Simulation summary

Task: estimate the MACE-MPA-0+D3(BJ) (machine-learned potential) result for FeSi-type GeRu (-1.5% biaxial strain in the (001) plane).
Answer: elastic strain energy 5.868 meV/atom and average in-plane stress (tensile positive) -4.505 GPa